First-principles data

NiO8Cl2 (R-3, no. 148), 2D slab, 2 layers by rev-vdW-DF2 → mean nearest-neighbour (NN) spacing 1.512 Å, out-of-plane distance between the outermost atoms 13.71 Å, average layer-to-layer distance 7.353 Å
LiSbTe2 (10-10) (P-3m1, no. 164), 3.7 Å film by PBEsol → mean nearest-neighbour (NN) spacing 2.919 Å, slab thickness between the outermost nuclei 2.042 Å, closest atom–atom distance 2.902 Å
CsFe2As2 (101) (I4/mmm, no. 139), 7.2 Å film by PBEsol → mean nearest-neighbour (NN) spacing 2.551 Å, slab thickness between the outermost nuclei 6.139 Å, closest atom–atom distance 2.273 Å
ZrNCl (zirconium chloronitride) (R-3m, no. 166), 2D slab, 3 layers by PBE+D3(BJ) → mean nearest-neighbour (NN) spacing 2.336 Å, out-of-plane distance between the outermost atoms 24.60 Å, average layer-to-layer distance 9.185 Å
PdPb2 (101) (I4/mcm, no. 140), 6.8 Å film by PBE → mean nearest-neighbour (NN) spacing 2.846 Å, slab thickness between the outermost nuclei 5.003 Å, closest atom–atom distance 2.798 Å
rutile vanadium(IV) oxide (100), 13.7 Å film by PBE → mean nearest-neighbour (NN) spacing 1.860 Å, slab thickness between the outermost nuclei 13.42 Å, closest atom–atom distance 1.744 Å
CaMnCoP2 (100) (I-4m2, no. 119), 3.8 Å film by PBEsol (remark: doubtful) → mean nearest-neighbour (NN) spacing 2.298 Å, slab thickness between the outermost nuclei 2.291 Å, closest atom–atom distance 2.157 Å
Zr2CN (100) (P4/nmm, no. 129), 8.2 Å film by PBEsol → mean nearest-neighbour (NN) spacing 2.200 Å, slab thickness between the outermost nuclei 6.467 Å, closest atom–atom distance 2.141 Å
Al2NP (11-20) (R3m, no. 160), 6.9 Å film by PBEsol → mean nearest-neighbour (NN) spacing 1.976 Å, slab thickness between the outermost nuclei 6.335 Å, closest atom–atom distance 1.826 Å
LaAgZnAs2 (11-20) (P3m1, no. 156), 8.6 Å film by PBEsol → mean nearest-neighbour (NN) spacing 2.603 Å, slab thickness between the outermost nuclei 6.855 Å, closest atom–atom distance 2.487 Å
CdS (cadmium monosulfide) (P6_3/mmc, no. 194), (11-20)-oriented surface, 3.8 Å film by PBE → mean nearest-neighbour (NN) spacing 2.644 Å, slab thickness between the outermost nuclei 2.478 Å, closest atom–atom distance 2.644 Å
alpha-cristobalite SiO2 (P41212), (001) surface, 7.1 Å film by PBE → mean nearest-neighbour (NN) spacing 1.589 Å, slab thickness between the outermost nuclei 6.307 Å, closest atom–atom distance 1.527 Å